Calculated properties

Q: What does r2SCAN give for the neutral Va_Ta defect in monoclinic TaPtTe₅ (No. 11) (supercell size: 28 atoms, reference: pure elements) (remark: doubtful: it includes the strain energy of another functional's geometry)?
A: The formation energy is 3.23 eV.

Task: estimate the MS0 result for the monoclinic BiAlTe₃ (010) surface (No. 11) (thickness t = 8.3 Å) (remark: doubtful: it includes the strain energy of another functional's geometry).
Answer: surface energy γ 0.19 J m-2

Task: estimate the HSE06 result for the orthorhombic Cs₂AgNbS₄ (010) surface (No. 70) (thickness t = 10.6 Å).
Answer: computed electronic band gap 2.47 eV

Task: estimate the PBEsol result for a film with its surfaces parallel to the (010) planes of La₃In₂ (thickness ≈ 7 Å).
Answer: unit cell dimension a 5.253 Å, unit-cell edge length b 7.887 Å, avg. NN distance rNN 3.066 Å and vertical distance between the top and bottom atoms 6.591 Å

Q: What does r2SCAN+D3(BJ)-ATM give for monoclinic CaTa₂O₆ (No. 12) (remark: doubtful)?
A: The hole eff. mass (directional harmonic avg.) is 1.416 m_e.

Q: What does optB88-vdW give for rutile RuO₂?
A: The mean density of states in a window of roughly ±0.4 eV centred on EF is 0.657 states/eV per atom.

Q: What does r2SCAN give for a neutral Sc-on-Pd antisite (12-fold site) in ScPd5S (P4/mmm) (28-atom cell)?
A: The average outward breathing displacement of the defect's nearest neighbours is 0.021 Å and the greatest distance moved by any host atom is 0.183 Å.

Task: estimate the r2SCAN result for tetragonal Hf₂Zr₂NbN₅ (No. 107).
Answer: mean density of states in a window of roughly ±0.2 eV centred on EF 0.293 states/eV per atom

Q: What does PBEsol give for rhombohedral SrPd₂In (No. 166)?
A: The formation energy per atom is -0.62 eV per atom.

Q: What does PBEsol give for a neutral Hf vacancy in K2HfTeO6 (Fm-3m) (40-atom cell) (remark: doubtful: the moment doesn't fit the electron count, so bands are partly filled on this k-mesh)?
A: The total spin moment per cell is 2.667 μ_B and the largest single-site spin moment (m_max) is 0.258 μ_B.

Q: What does r2SCAN give for Cd2Zn5S5Te2 (R3m)?
A: The unit cell dimension a is 4.058 Å and the cell parameter along the c axis is 69.81 Å.

Task: estimate the sX-LDA result for a film with its surfaces parallel to the (100) planes of InAl₂P₂As (thickness ≈ 8 Å, indices referred to the ordered cell).
Answer: computed lowest direct bandgap 2.042 eV

Task: estimate the PET-OMAD-S (machine-learned potential) result for orthorhombic V₂IrRh₅ (No. 38).
Answer: formation energy per atom -0.44 eV per atom

Task: estimate the PBEsol result for the monoclinic Fe₂Nb₂O₇ (010) surface (No. 12) (thickness t = 8.1 Å).
Answer: surface energy γ 0.42 J m-2

Q: What does PBEsol+DMFT give for the Sb_Ni defect in CrB-type NiB (1 of 12 replaced)?
A: The largest long-lived d-shell local moment in the paramagnetic state is 0.059 μ_B and the max. instantaneous d moment is 1.056 μ_B.

Q: What does MACE-MPA-0 (machine-learned potential) give for tetragonal Co₂PdNi₂ (No. 139)?
A: The B0 is 199 GPa.

Q: What does PBEsol give for the orthorhombic HfTa₅W₆ (001) surface (No. 71) (thickness t = 20.5 Å)?
A: The surface energy γ is 3.12 J m-2.

Task: estimate the r2SCAN result for the neutral Va_Ca defect (9-fold site) in orthorhombic Ca₅Cu₂In (No. 69) (supercell of 32 atoms).
Answer: average outward breathing displacement of the defect's nearest neighbours -0.074 Å and greatest distance moved by any host atom 0.395 Å

Q: What does AM05 give for trigonal Ta₄Al₂CN (No. 164)?
A: The mean density of states in a window of roughly ±0.4 eV centred on EF is 0.308 states/eV per atom.

Q: What does HSE06 give for the tetragonal Ti₄TaAl₅ (110) surface (No. 123) (thickness t = 4.0 Å)?
A: The mean density of states in a window of roughly ±0.2 eV centred on EF is 0.921 states/eV per atom.

Q: What does HSE06+D3(BJ) give for the neutral Va_Sn defect in trigonal HfSnS₂Te₂ (No. 164) (supercell of 24 atoms)?
A: The mean density of states in a window of roughly ±0.4 eV centred on EF is 0.194 states/eV per atom.

Task: estimate the r2SCAN+rVV10 result for the (001) surface of Ti5CN4 (I4/mmm) (10.6 Å film).
Answer: mean density of states in a window of roughly ±0.2 eV centred on EF 0.509 states/eV per atom

Task: estimate the HSE06 result for the orthorhombic La₂AlSi (010) surface (No. 38) (thickness t = 9.0 Å).
Answer: mean density of states in a window of roughly ±0.2 eV centred on EF 0.743 states/eV per atom

Q: What does r2SCAN+D3(BJ)-ATM give for the Ge_P defect (8-fold site) in monoclinic Sr₃Cd₂P₄ (No. 12) (1 of 16 replaced) (remark: doubtful: it includes the strain energy of another functional's geometry)?
A: The ΔE_sub is 1.16 eV.

Q: What does PBEsol give for orthorhombic Cd₅S₃SeTe (No. 44) (remark: doubtful)?
A: The hole eff. mass (directional harmonic avg.) is 0.200 m_e.

Q: What does r2SCAN give for a neutral Mg vacancy in Mg2NiGa8 (P4/mmm) (33-atom cell)?
A: The average outward breathing displacement of the defect's nearest neighbours is -0.111 Å and the greatest distance moved by any host atom is 0.166 Å.

Q: What does HSE06 give for the monoclinic CuNiO₂ (100) surface (No. 12) (thickness t = 12.1 Å) (remark: doubtful: this k-mesh is coarse for a metal)?
A: The electron affinity χ is 3.22 eV.

Q: What does r2SCAN give for a sheet of GeTe (remark: doubtful)?
A: The electron affinity χ is 3.48 eV.

Task: estimate the LDA result for the neutral Va_Al defect (site 1 of 6) in monoclinic Al₆AsSb₅ (No. 8) (supercell size: 48 atoms, reference: pure elements) (remark: doubtful: it includes the strain energy of another functional's geometry).
Answer: formation energy 2.62 eV

Task: estimate the r2SCAN result for tetragonal Hf₃TiPt₁₈In₂ (No. 107).
Answer: computed electronic band gap 0.00 eV

Q: What does BEEF-vdW give for the Ga_Co defect in orthorhombic WMoRu₅Co (No. 38) (1 of 4 replaced) (remark: doubtful: it includes the strain energy of another functional's geometry)?
A: The ΔE_sub is -0.35 eV.

Q: What does HSE12s+SOC give for the cubic Te (001) surface (No. 221) (thickness t = 9.5 Å)?
A: The computed electronic band gap is 0.00 eV.
As measured, bulk Te (P3121) has a band gap of 0.34 eV (crystalline Te).